DFT results

We ran RPBE+D3 on CdCuO2 (P3m1) (+0.8% strain applied along the [0001] axis) and found that its mean density of states in a window of roughly ±0.2 eV centred on E_F is 0.607 states/eV per atom, its spin polarization near the Fermi level is -35.33 % and its maximum spin magnetic moment on a single atom is 0.493 μ_B.
We ran LAK on fluorite-type CoSi2 and found that its mean density of states in a window of roughly ±0.2 eV centred on E_F is 0.327 states/eV per atom and its average v_F is 7.754 10⁵ m/s.
When WHfO4 (Cmmm) is calculated with LAK, the mean density of states in a window of roughly ±0.2 eV centred on E_F is 0.732 states/eV per atom.
We ran LDA on CdGeSe2 (P-6m2) (remark: doubtful) and found that its mean density of states in a window of roughly ±0.2 eV centred on E_F is 0.291 states/eV per atom.
When Sr2AlBiO6 (P4/mmm) (same cell size and shape as Sr2AlTaO6) is calculated with SCAN, the mean density of states in a window of roughly ±0.2 eV centred on E_F is 0.017 states/eV per atom.
When TiTaRu2 (P4/mmm) (on the lattice of TiWRu2) is calculated with AM05, the mean density of states in a window of roughly ±0.2 eV centred on E_F is 0.766 states/eV per atom and the average v_F is 4.200 10⁵ m/s.
We ran PBEsol on Li2AuGa (F-43m) (at a pressure of 10 GPa) and found that its mean density of states in a window of roughly ±0.2 eV centred on E_F is 0.270 states/eV per atom and its average v_F is 11.01 10⁵ m/s.
We ran r2SCAN+rVV10 on W3ZrSi5 (Cm) and found that its mean density of states in a window of roughly ±0.2 eV centred on E_F is 0.346 states/eV per atom.
We ran r²SCAN on CoSi (F-43m) and found that its mean density of states in a window of roughly ±0.2 eV centred on E_F is 0.448 states/eV per atom.
We ran PBEsol on Sn2GeGa5 (P3m1) and found that its mean density of states in a window of roughly ±0.2 eV centred on E_F is 0.433 states/eV per atom.
When RuNiCu (Fmm2) is calculated with PBEsol, the mean density of states in a window of roughly ±0.2 eV centred on E_F is 1.447 states/eV per atom and the average v_F is 2.570 10⁵ m/s.
When HfZr2TiN4 (Pmm2) (-1% biaxial strain parallel to (001)) is calculated with SCAN, the mean density of states in a window of roughly ±0.2 eV centred on E_F is 0.261 states/eV per atom.